Computed values

a-InGaZnO4 (low density, 5.24 g/cc), In atom (bonded to 5 O; 3.41 Å from the defect) at interstitial H (charge -1; as H on metal; nearest metals Ga at 1.6 Å, In at 2.7 Å, Ga at 2.7 Å, Ga at 2.9 Å and Zn at 2.9 Å)
functional: LAK on r²SCAN geometries
remark: such values missed their lab check, which had only other elements; a learned potential made the glass; usually not the lowest form at this charge
indium-115 quadrupolar coupling C_Q: 239 MHz